Computed values

| Crystal | Symmetry | Functional | ρλ along the worst axis [×10⁻¹⁶ Ω m²] |
|---|---|---|---|
| trigonal CNP2Ti4 | P-3m1 | DFT-r2SCAN | 21.1 |
| Ta3Nb3Au | P-1 | DFT-r2SCAN | 20.3 |